Simulation summary

According to GW (G0W0@HSE06), KYHfTiO₆ in F4̄3m has a calculated bandgap energy of 4.3 eV.